[HSE06 hybrid DFT] A-La2O3, point defect C_O, net spin 2 μB at charge 0 and 1 μB at charge -1 (remark: such energies were too low in their lab check): vertical optical emission energy, conduction band to defect, charge 0 before capture = 1.48 eV, optical ionization energy (vertical) for electron detrapping from charge -1 = 2.98 eV